At the HSE06 (relaxed in HSE06) level, fluorine incorporated in place of oxygen in an amorphous In-Zn-O network (In-to-Zn ratio of 1 to 3) (mean over sites) (remark: a learned potential made the glass; not checked against measurements; the sites that gave a value needn't be typical; some of the neutral vacancies are shallow in r2SCAN, and may ionise in a larger cell) shows a Fermi level, counted upwards from the conduction band minimum, at which the ion takes two electrons and parts into a neutral O vacancy and a distant ion (charge +1) of 0.83 eV.
At the HISS level, fluorine incorporated in place of oxygen in an amorphous In-Ga-O network (In-to-Ga ratio of 2 to 1) (at an O site originally bonded to Ga at 1.92 Å, Ga at 1.94 Å, In at 2.06 Å) (remark: a learned potential made the glass; not checked against measurements; one site in one model; includes a lasting rearrangement of the glass) shows a Fermi level, counted upwards from the conduction band minimum, at which the ion takes two electrons and parts into a neutral O vacancy and a distant ion (charge +1) of 0.23 eV.
At the DFT-HSE06 level, F_O in low-density a-InGaZnO4 (4.75 g/cm³) (at an O site originally bonded to Ga at 1.83 Å, Zn at 2.00 Å, In at 2.06 Å) (remark: a learned potential made the glass; not checked against measurements; one site in one model) shows a Fermi level, counted upwards from the conduction band minimum, at which the ion takes two electrons and parts into a neutral O vacancy and a distant ion (charge +1) of 0.07 eV.
According to HISS, a-InGaZnO (In:Ga:Zn = 1:3:6) with one O atom replaced by F (at an O site originally bonded to In at 2.12 Å, Zn at 2.15 Å, In at 2.29 Å, In at 2.41 Å) (remark: a learned potential made the glass; not checked against measurements; one site in one model) has a Fermi level, counted upwards from the conduction band minimum, at which the ion takes two electrons and parts into a neutral O vacancy and a distant ion (charge +1) of 0.14 eV.
According to HISS, a-InGaZnO (In:Ga:Zn = 3:2:1) with one O atom replaced by Cl (at an O site originally bonded to Ga at 1.88 Å, Zn at 1.98 Å, In at 2.36 Å, In at 2.58 Å) (remark: a learned potential made the glass; not checked against measurements; one site in one model) has a Fermi level, counted upwards from the conduction band minimum, at which the ion takes two electrons and parts into a neutral O vacancy and a distant ion (charge +1) of 0.84 eV.
At the HSE06 (relaxed in HSE06) level, F on O's site in amorphous In2O3 (at an O site originally bonded to In at 2.09 Å, In at 2.10 Å, In at 2.17 Å) (remark: a learned potential made the glass; not checked against measurements; one site in one model) shows a Fermi level, counted upwards from the conduction band minimum, at which the ion takes two electrons and parts into a neutral O vacancy and a distant ion (charge +1) of 1.26 eV.
According to HSE06 (relaxed in HSE06), a-InGaZnO (In:Ga:Zn = 5:1:6) with one O atom replaced by F (at an O site originally bonded to Zn at 2.02 Å, Zn at 2.03 Å, In at 2.17 Å, In at 2.19 Å) (remark: a learned potential made the glass; not checked against measurements; one site in one model) has a Fermi level, counted upwards from the conduction band minimum, at which the ion takes two electrons and parts into a neutral O vacancy and a distant ion (charge +1) of 0.85 eV.
At the DFT-r2SCAN level, a-InGaZnO (In:Ga:Zn = 4:1:1) with one O atom replaced by F (at an O site originally bonded to Zn at 2.02 Å, In at 2.16 Å, In at 2.16 Å, In at 2.39 Å) (remark: a learned potential made the glass; not checked against measurements; one site in one model) shows a Fermi level, counted upwards from the conduction band minimum, at which the ion takes two electrons and parts into a neutral O vacancy and a distant ion (charge +1) of 0.98 eV.
At the DFT-HSE06 level, F occupying the oxygen site in a-Ga2O3 (at an O site originally bonded to Ga at 1.82 Å, Ga at 1.91 Å, Ga at 1.95 Å) (remark: a learned potential made the glass; not checked against measurements; one site in one model) shows a Fermi level, counted upwards from the conduction band minimum, at which the ion takes two electrons and parts into a neutral O vacancy and a distant ion (charge +1) of 0.21 eV.
According to DFT-HSE06, F on O's site in amorphous In-Ga oxide (In:Ga = 1:2) (at an O site originally bonded to Ga at 1.87 Å, Ga at 1.88 Å, Ga at 2.04 Å) (remark: a learned potential made the glass; not checked against measurements; one site in one model; includes a lasting rearrangement of the glass) has a Fermi level, counted upwards from the conduction band minimum, at which the ion takes two electrons and parts into a neutral O vacancy and a distant ion (charge +1) of 0.68 eV.
According to HSE06 (relaxed in HSE06), a-InGaZnO (In:Ga:Zn = 2:1:1) with one O atom replaced by Cl (at an O site originally bonded to In at 2.02 Å, In at 2.06 Å, In at 2.12 Å) (remark: a learned potential made the glass; not checked against measurements; one site in one model) has a Fermi level, counted upwards from the conduction band minimum, at which the ion takes two electrons and parts into a neutral O vacancy and a distant ion (charge +1) of 0.30 eV.
According to HSE06 (relaxed in HSE06), fluorine incorporated in place of oxygen in an amorphous Ga-Zn-O network (Ga-to-Zn ratio of 1 to 5) (at an O site originally bonded to Ga at 1.82 Å, Ga at 1.84 Å, Zn at 1.98 Å) (remark: a learned potential made the glass; not checked against measurements; one site in one model) has a Fermi level, counted upwards from the conduction band minimum, at which the ion takes two electrons and parts into a neutral O vacancy and a distant ion (charge +1) of 0.32 eV.